DFT results

| compound | theory | result |
|---|---|---|
| vertical MoTeSe/MoTe₂ heterostructure of monolayers | r²SCAN+rVV10 with HSE06 band edges | conduction band discontinuity ΔE_c (positive if higher in MoTeSe) -0.392 eV |
| vertical MoSeS/WSe₂ heterostructure of monolayers | r²SCAN+rVV10 with HSE06 band edges | conduction band discontinuity ΔE_c (positive if higher in MoSeS) -0.799 eV |